DFT results

compound, case, theory, remark, QCC C_Q for In-115 [MHz]
melt-quenched amorphous InGaZnO4 (quench rate 270 K/ps), "In atom (bonded to 6 O at 2.11 to 2.45 Å), quenched structure 8, no defects", r2SCAN with semicore states, "such values missed their lab check, which had only other elements; a learned potential made the glass", -240